compound & symmetry & theory & remark & formation energy [eV per atom] \\
\hline
tetragonal Cd$_{2}$SnGeP$_{4}$ & I-4 & HSE06 & - & -0.16 \\
rhombohedral CsBiSTe & R3m & vdW-DF3-opt2 & - & -0.78 \\
Ga4BAs4Sb & R3m & HSE06 & doubtful: it includes the strain energy of another functional's geometry & -0.17 \\
RbZnAlBr6 & P312 & GGA-PBEsol & - & -1.30 \\
rhombohedral Cd$_{4}$HgS$_{4}$Se & R3m & PET-MAD-S 1.6 (machine-learned potential) & - & -0.70 \\
orthorhombic Mg$_{2}$Cd$_{2}$SeTe$_{3}$ & Amm2 & GGA-PBEsol & - & -0.66 \\
AlBiO4 & Cmmm & LDA & - & -2.00 \\
orthorhombic Hf$_{6}$Mo$_{2}$WPd$_{3}$ & Cmmm & GGA-PBEsol & doubtful: it relaxed to a cell whose proportions differ from the given one's by over 8% & -0.42 \\
tetragonal Ba$_{2}$AgAu$_{4}$As$_{3}$ & P-4m2 & HSE06 & - & -0.56 \\
tetragonal BaAlAgGe$_{2}$ & I-4m2 & HSE06 & doubtful: it includes the strain energy of another functional's geometry & -0.37 \\
tetragonal LuTa$_{2}$Ge$_{2}$ & I4/mmm & HSE06 & doubtful: it includes the strain energy of another functional's geometry & -0.57 \\
cubic Lu$_{3}$InS & Pm-3m & PET-MAD-S 1.6 (machine-learned potential) & - & -0.95 \\
rhombohedral K$_{2}$AuF & R-3m & r²SCAN & - & -1.52 \\
trigonal TiTa$_{5}$C$_{6}$ & P-3m1 & r²SCAN & - & -0.81 \\
monoclinic SnPtO$_{4}$ & P2/m & GGA-PBEsol & - & -1.16 \\
hexagonal CsBrF$_{2}$ & P6$_{3}$/mmc & GGA-PBEsol & - & -1.87 \\